Within PBEsol, MnOTe (space group Imm2) (-1% biaxial strain in the (001) plane) is found to have a mean atomic volume of 18.7 Å^3/atom.